* Be1 S4 Zn3 (P6$_{3}$mc, No. 186), temperature: 300: Boltzmann equation in r2SCAN average lattice thermal conductivity at 300 K (r2SCAN) 18.0 W m⁻¹ K⁻¹, smallest eigenvalue of the κ$_{L}$ tensor at 300 K (r2SCAN-BTE) 17.24 W m⁻¹ K⁻¹, ratio of maximum to minimum directional lattice thermal conductivity at 300 K from the Boltzmann transport equation with the r2SCAN functional 1.12, r2SCAN BTE mode-averaged phonon linewidth normalized by frequency at 300 K 0.76 %, fraction of the phonon thermal conductivity carried by interband tunneling at 300 K (r2SCAN BTE) 0.91 %
* B4As3P (P-4m2), temperature: 300: Boltzmann equation in r2SCAN average lattice thermal conductivity at 300 K (r2SCAN) 403.9 W m⁻¹ K⁻¹, smallest eigenvalue of the κ$_{L}$ tensor at 300 K (r2SCAN-BTE) 262.52 W m⁻¹ K⁻¹, ratio of maximum to minimum directional lattice thermal conductivity at 300 K from the Boltzmann transport equation with the r2SCAN functional 1.81, r2SCAN BTE mode-averaged phonon linewidth normalized by frequency at 300 K 0.07 %, fraction of the phonon thermal conductivity carried by interband tunneling at 300 K (r2SCAN BTE) 0.03 %
* V2Rh2Ge9 (Imm2), temperature: 300: Boltzmann equation in r2SCAN average lattice thermal conductivity at 300 K (r2SCAN) 12.5 W m⁻¹ K⁻¹, r2SCAN BTE mode-averaged phonon linewidth normalized by frequency at 300 K 0.52 %, fraction of the phonon thermal conductivity carried by interband tunneling at 300 K (r2SCAN BTE) 2.25 %
* Bi1 O4 Sc1 (Cmmm, No. 65), temperature: 300: Boltzmann equation in r2SCAN average lattice thermal conductivity at 300 K (r2SCAN) 22.9 W m⁻¹ K⁻¹, smallest eigenvalue of the κ$_{L}$ tensor at 300 K (r2SCAN-BTE) 15.41 W m⁻¹ K⁻¹, ratio of maximum to minimum directional lattice thermal conductivity at 300 K from the Boltzmann transport equation with the r2SCAN functional 2.17, r2SCAN BTE mode-averaged phonon linewidth normalized by frequency at 300 K 1.31 %, fraction of the phonon thermal conductivity carried by interband tunneling at 300 K (r2SCAN BTE) 1.02 %
* Cs2 I1 Rb1 S4 Si1 Sr1 (P2$_{1}$/c, No. 14), temperature: 300: Boltzmann equation in r2SCAN average lattice thermal conductivity at 300 K (r2SCAN) 0.27 W m⁻¹ K⁻¹, smallest eigenvalue of the κ$_{L}$ tensor at 300 K (r2SCAN-BTE) 0.22 W m⁻¹ K⁻¹, ratio of maximum to minimum directional lattice thermal conductivity at 300 K from the Boltzmann transport equation with the r2SCAN functional 1.36, r2SCAN BTE mode-averaged phonon linewidth normalized by frequency at 300 K 4.82 %, fraction of the phonon thermal conductivity carried by interband tunneling at 300 K (r2SCAN BTE) 46.74 %
* wurtzite boron monoarsenide, temperature: 300: Boltzmann equation in r2SCAN average lattice thermal conductivity at 300 K (r2SCAN) 1074.8 W m⁻¹ K⁻¹, smallest eigenvalue of the κ$_{L}$ tensor at 300 K (r2SCAN-BTE) 885.63 W m⁻¹ K⁻¹, ratio of maximum to minimum directional lattice thermal conductivity at 300 K from the Boltzmann transport equation with the r2SCAN functional 1.32, r2SCAN BTE mode-averaged phonon linewidth normalized by frequency at 300 K 0.03 %, fraction of the phonon thermal conductivity carried by interband tunneling at 300 K (r2SCAN BTE) 0.00 % [measured: BAs (zincblende, F-43m): thermal conductivity 11.4 W/(cm K)]
* BeH$_{2}$ (beryllium dihydride) (I$\bar{4}$2d, No. 122), temperature: 300: Boltzmann equation in r2SCAN average lattice thermal conductivity at 300 K (r2SCAN) 22.6 W m⁻¹ K⁻¹, smallest eigenvalue of the κ$_{L}$ tensor at 300 K (r2SCAN-BTE) 20.89 W m⁻¹ K⁻¹, ratio of maximum to minimum directional lattice thermal conductivity at 300 K from the Boltzmann transport equation with the r2SCAN functional 1.13, r2SCAN BTE mode-averaged phonon linewidth normalized by frequency at 300 K 3.13 %, fraction of the phonon thermal conductivity carried by interband tunneling at 300 K (r2SCAN BTE) 1.88 %
* half-Heusler YNiBi (F-43m), temperature: 300: Boltzmann equation in r2SCAN average lattice thermal conductivity at 300 K (r2SCAN) 7.4 W m⁻¹ K⁻¹, smallest eigenvalue of the κ$_{L}$ tensor at 300 K (r2SCAN-BTE) 7.40 W m⁻¹ K⁻¹, ratio of maximum to minimum directional lattice thermal conductivity at 300 K from the Boltzmann transport equation with the r2SCAN functional 1.00, r2SCAN BTE mode-averaged phonon linewidth normalized by frequency at 300 K 0.77 %, fraction of the phonon thermal conductivity carried by interband tunneling at 300 K (r2SCAN BTE) 0.91 %
* Al1 As1 Ge2 Si2 (P3m1, No. 156), temperature: 300: Boltzmann equation in r2SCAN average lattice thermal conductivity at 300 K (r2SCAN) 93.3 W m⁻¹ K⁻¹, smallest eigenvalue of the κ$_{L}$ tensor at 300 K (r2SCAN-BTE) 85.10 W m⁻¹ K⁻¹, ratio of maximum to minimum directional lattice thermal conductivity at 300 K from the Boltzmann transport equation with the r2SCAN functional 1.14, r2SCAN BTE mode-averaged phonon linewidth normalized by frequency at 300 K 0.19 %, fraction of the phonon thermal conductivity carried by interband tunneling at 300 K (r2SCAN BTE) 0.18 %
* Be2GeO4 (Pnma), temperature: 300: Boltzmann equation in r2SCAN average lattice thermal conductivity at 300 K (r2SCAN) 43.6 W m⁻¹ K⁻¹, smallest eigenvalue of the κ$_{L}$ tensor at 300 K (r2SCAN-BTE) 35.04 W m⁻¹ K⁻¹, ratio of maximum to minimum directional lattice thermal conductivity at 300 K from the Boltzmann transport equation with the r2SCAN functional 1.59, r2SCAN BTE mode-averaged phonon linewidth normalized by frequency at 300 K 0.44 %, fraction of the phonon thermal conductivity carried by interband tunneling at 300 K (r2SCAN BTE) 0.74 %
* Be2B2O5 (Cm), temperature: 300: Boltzmann equation in r2SCAN average lattice thermal conductivity at 300 K (r2SCAN) 103.3 W m⁻¹ K⁻¹, smallest eigenvalue of the κ$_{L}$ tensor at 300 K (r2SCAN-BTE) 74.82 W m⁻¹ K⁻¹, ratio of maximum to minimum directional lattice thermal conductivity at 300 K from the Boltzmann transport equation with the r2SCAN functional 2.12, r2SCAN BTE mode-averaged phonon linewidth normalized by frequency at 300 K 0.30 %, fraction of the phonon thermal conductivity carried by interband tunneling at 300 K (r2SCAN BTE) 0.00 %
* IrPS (Pca21), temperature: 300: Boltzmann equation in r2SCAN average lattice thermal conductivity at 300 K (r2SCAN) 50.4 W m⁻¹ K⁻¹, smallest eigenvalue of the κ$_{L}$ tensor at 300 K (r2SCAN-BTE) 45.07 W m⁻¹ K⁻¹, ratio of maximum to minimum directional lattice thermal conductivity at 300 K from the Boltzmann transport equation with the r2SCAN functional 1.19, r2SCAN BTE mode-averaged phonon linewidth normalized by frequency at 300 K 0.21 %, fraction of the phonon thermal conductivity carried by interband tunneling at 300 K (r2SCAN BTE) 0.13 %